{"formula": "Ta5Si3", "sg": "Fmmm", "case": "Co at the Si position (Co_Si) (site 1 of 3), 1 in every 12 substituted", "xc": "AM05", "density of states within about 0.4 eV of the Fermi energy [states/eV per atom]": 0.427}
{"formula": "Ti4Si2CN", "sg": "P-3m1", "case": "neutral N-on-C antisite (N_C), 32-atom supercell", "xc": "r²SCAN", "density of states within about 0.4 eV of the Fermi energy [states/eV per atom]": 0.396}
{"formula": "MoSi2-type PdTi2", "xc": "HSE", "density of states within about 0.4 eV of the Fermi energy [states/eV per atom]": 0.508}
{"formula": "Cu3Pt", "sg": "Pm-3m", "xc": "N12", "density of states within about 0.4 eV of the Fermi energy [states/eV per atom]": 0.434}